Simulation summary

Calculations on antimony tritelluride (#166) (at 4.5 GPa) with optB88-vdW yield a theoretical band gap of 0.00 eV. Experimentally, Sb2Te3 (R-3m) at ambient pressure has a band gap of 0.3 eV (300 K). With PBEsol0, we obtain for Pb2TiSnO6 (lead titanium tin oxide) (#99) a theoretical band gap of 2.94 eV. Calculations on HfZrC2 (hafnium zirconium carbide) (#123) (-3.6% uniaxial strain along [001], other dimensions held) with PET-MAD-S 1.6 (machine-learned potential) yield a lowest optical phonon at the zone centre (negative if imaginary) of 175.9 cm⁻¹. With PBEsol, we obtain for TaNb3N4 (tantalum niobium nitride) (#187) (+0.5% biaxial strain in the (10-10) plane) a lattice constant c of 11.10 Å, a density of 10.19 g/cm³, a mean distance to the nearest neighbour of 2.193 Å, a shortest distance from N to its first shell of neighbours of 2.192 Å, a longest distance from N to its first shell of neighbours of 2.209 Å and a strain normal to the (10-10) plane of -0.326 %. With MACE-MPA-0 (machine-learned potential), we obtain for antiperovskite Fe3RhN (+1% biaxial strain in the (001) plane) a volume of 11.6 Å³/atom. Calculations on CsCl-type LaHg with PBEsol+SOC yield a density of states within about 0.2 eV of the Fermi level of 1.361 states/eV per atom and a mean Fermi velocity of 3.272 10⁵ m/s. With PET-OMAD-S (machine-learned potential), we obtain for GaAl2Sb3 (Cc) an energy of formation of -0.12 eV/atom. With PBE, we obtain for intermetallic Au5Ga (#155) a density of states within about 0.2 eV of the Fermi level of 0.326 states/eV per atom.